First-principles data

InGaBP3 (Cm) was studied in MACE-MPA-0 (machine-learned potential), where its softest optical mode frequency at q = 0 (negative if unstable) equals 42.26 cm⁻¹.
Within SevenNet-0 (machine-learned potential), ScZn2 (P6/mmm) (at 3 GPa) is found to have a softest optical mode frequency at q = 0 (negative if unstable) of 72.96 cm⁻¹.
Within PBEsol, Cd5S2Se2Te (I-4m2) (-3% uniaxial strain along [001]) is found to have a softest optical mode frequency at q = 0 (negative if unstable) of 29.50 cm⁻¹.
KBiO$_{2}$ (potassium bismuth oxide) (P6$_{3}$/mmc, hexagonal) was studied in SevenNet-l3i5 (machine-learned potential), where its softest optical mode frequency at q = 0 (negative if unstable) equals -165.5 cm⁻¹.
Within PET-OMAD-S (machine-learned potential), ordered Si$_{0.5}$Ge$_{0.5}$ (P$\bar{3}$m1, trigonal) (+4.5% biaxial strain in the (0001) plane, other dimensions held) is found to have a softest optical mode frequency at q = 0 (negative if unstable) of 48.18 cm⁻¹.
Within PBE, ordered W$_{0.5}$Mo$_{0.5}$ (Cmmm, orthorhombic) (+0.8% uniaxial strain along [001]) is found to have a softest optical mode frequency at q = 0 (negative if unstable) of 135.1 cm⁻¹.
Within SevenNet-0 (machine-learned potential), AlCdInO4 (R3m) is found to have a softest optical mode frequency at q = 0 (negative if unstable) of 66.53 cm⁻¹.
RuNi2Al6 (P-3m1) was studied in LDA, where its softest optical mode frequency at q = 0 (negative if unstable) equals 82.04 cm⁻¹.
Within PET-OMAD-S (machine-learned potential), AuAg2Sb2 (Aea2) is found to have a softest optical mode frequency at q = 0 (negative if unstable) of -43.15 cm⁻¹.
ordered CdTe$_{0.75}$Se$_{0.25}$ (P$\bar{4}$3m, cubic) (-1.5% biaxial strain in the (111) plane) was studied in LDA, where its softest optical mode frequency at q = 0 (negative if unstable) equals 31.32 cm⁻¹.
GeC5 (P3m1) (+2.4% biaxial strain in the (0001) plane, other dimensions held) was studied in PBEsol, where its softest optical mode frequency at q = 0 (negative if unstable) equals 222.2 cm⁻¹, its direction-averaged optical dielectric constant equals 7.435, its orientationally averaged refractive index in the long-wavelength limit equals 2.727 and its Δn (n$_{e}$ − n$_{o}$) equals -0.032.
Within GFN1-xTB (tight binding), indium arsenide (InAs) (P6$_{3}$/mmc, hexagonal) (remark: doubtful: it relaxed to a cell whose proportions differ from the given one's by over 8%) is found to have a softest optical mode frequency at q = 0 (negative if unstable) of 116.8 cm⁻¹.
rock-salt zirconium nitride (Fm$\bar{3}$m, cubic) (-2.4% uniaxial strain along [001], other dimensions held) was studied in SevenNet-l3i5 (machine-learned potential), where its softest optical mode frequency at q = 0 (negative if unstable) equals 468.8 cm⁻¹.
KNaWCl$_{6}$ (potassium sodium tungsten chloride) (F$\bar{4}$3m, cubic) was studied in SevenNet-0 (machine-learned potential), where its softest optical mode frequency at q = 0 (negative if unstable) equals -70.03 cm⁻¹.
2H-gold (+0.8% biaxial strain in the (11-20) plane) was studied in EAM (force field), where its softest optical mode frequency at q = 0 (negative if unstable) equals 44.94 cm⁻¹.
Within PET-OMat-S (machine-learned potential), Br2 Cs1 I1 Pb1 (P4/mmm, tetragonal) (+0.8% biaxial strain in the (100) plane) is found to have a softest optical mode frequency at q = 0 (negative if unstable) of -27.39 cm⁻¹.
Within PBE, CuAu-ordered In$_{0.5}$Ga$_{0.5}$P (P$\bar{4}$m2, tetragonal) (-1% biaxial strain in the (001) plane) is found to have a softest optical mode frequency at q = 0 (negative if unstable) of 79.92 cm⁻¹.
Within MACE-MPA-0 (machine-learned potential), Ba1 C1 Co2 N1 (Fmmm, orthorhombic) is found to have a softest optical mode frequency at q = 0 (negative if unstable) of -27.19 cm⁻¹.
the Hf-Ta-W compound HfTaW$_{4}$ (F$\bar{4}$3m, cubic) was studied in SevenNet-l3i5 (machine-learned potential), where its softest optical mode frequency at q = 0 (negative if unstable) equals 81.21 cm⁻¹.
C2 N3 Nb4 Ti1 (P$\bar{6}$m2, hexagonal) was studied in MACE-MPA-0 (machine-learned potential), where its softest optical mode frequency at q = 0 (negative if unstable) equals 71.69 cm⁻¹.
YScInN3 (P3m1) was studied in PET-MAD-S 1.6 (machine-learned potential), where its softest optical mode frequency at q = 0 (negative if unstable) equals 112.1 cm⁻¹.
Al4SbP3 (P-43m) was studied in PBEsol, where its softest optical mode frequency at q = 0 (negative if unstable) equals 96.05 cm⁻¹.
Within Tersoff (force field), ordered Ge$_{0.375}$Si$_{0.625}$ (Amm2, orthorhombic) (-2.4% uniaxial strain along [010], other dimensions held) is found to have a softest optical mode frequency at q = 0 (negative if unstable) of 122.7 cm⁻¹.
Within PBEsol, tetragonal zirconia (+2% uniaxial strain along [110], other dimensions held) is found to have a softest optical mode frequency at q = 0 (negative if unstable) of 83.92 cm⁻¹, a direction-averaged optical dielectric constant of 5.602 and an orientationally averaged refractive index in the long-wavelength limit of 2.367. Experiment gives ZrO2 (tetragonal, P42/nmc) a refractive index of 2.05 (film, visible region, approximate). Experiment gives unstrained ZrO2 (tetragonal, P42/nmc) an electronic permittivity of 4.9 (orientation average).